DFT results

rock-salt GaAs [Fm-3m] (on the lattice of GaP) was studied in DFT-PBEsol, where its average DOS within approximately ±0.2 eV of the Fermi level equals 0.475 states/eV per atom and its average Fermi velocity equals 10.11 10⁵ m/s.
Bi<sub>2</sub>RuTiO<sub>6</sub> [C2/m] (at 16 GPa) was studied in DFT (LDA), where its average DOS within approximately ±0.2 eV of the Fermi level equals 0.336 states/eV per atom.
Within r2SCAN-L, RuPtAgAl [F-43m] is found to have an average DOS within approximately ±0.2 eV of the Fermi level of 0.970 states/eV per atom, an average Fermi velocity of 2.741 10⁵ m/s, an electron spin polarization in an energy window around E<sub>F</sub> of -39.81 % and a maximum spin magnetic moment on a single atom of 0.672 Bohr magnetons.
Nb<sub>4</sub>Mo<sub>3</sub>Ni<sub>2</sub> [P-3m1] (-2.25% uniaxial strain along [1-100]) was studied in optB86b-vdW, where its average DOS within approximately ±0.2 eV of the Fermi level equals 1.095 states/eV per atom.
AgTeS<sub>2</sub> [Pmn2<sub>1</sub>] (at 4 GPa) was studied in DFT (r2SCAN), where its average DOS within approximately ±0.2 eV of the Fermi level equals 0.220 states/eV per atom.
Cr2MoVC2 [No. 6] was studied in rMS-RPBEl, where its average DOS within approximately ±0.2 eV of the Fermi level equals 0.727 states/eV per atom.
Within DFT (r2SCAN), Ge<sub>3</sub>Si<sub>2</sub>C [Cm] (at 12 GPa) is found to have an average DOS within approximately ±0.2 eV of the Fermi level of 0.073 states/eV per atom.
CaPb<sub>3</sub> [Pm-3m] was studied in mBEEF (remark: doubtful), where its average DOS within approximately ±0.2 eV of the Fermi level equals 0.485 states/eV per atom and its average Fermi velocity equals 4.915 10⁵ m/s.